Within DD-PBE0 on HSE06 geometries, a mercury dopant on a silicon site in 4H-SiC (4H polytype, charge 0, spin 1, on the hexagonal site of Si, about Cs symmetry, nucleus: Si with 4 C at 1.85 to 1.89 Å, 1.85 Å from the atom with the most spin, mean of 4 alike) (remark: the isotropic part lacks core polarization) is found to have a ²⁹Si isotropic hf coupling (A$_{xx}$ + A$_{yy}$ + A$_{zz}$)/3 of 8.74 MHz and an A$_{dip}$(²⁹Si) (A∥ = A$_{iso}$ + 2A_dip) of -0.22 MHz.